DFT results

r2SCAN meta-GGA predicts that In2BP3 [I-4m2] (-0.5% biaxial strain in the (001) plane) has an out-of-plane strain normal to (001) of 0.365 %.

AM05 gives B-V₂O₅ [C2/c] ((010) biaxial strain, ε∥ = +4.5%, ε⊥ = 0) a calculated energy band gap of 1.3 eV. Experiment gives unstrained V2O5 (Pmmn) a band gap of 2.3 eV.